First-principles data

In8P5Sb3 (Cm); PBE0; computed largest E_g near the Fermi energy: 0.547 eV; computed energy separation between the highest filled and lowest empty states: 0.547 eV
Ga6Y(101) slab (P4/nbm), 4.6 Å film; LDA; computed band gap: 0.00 eV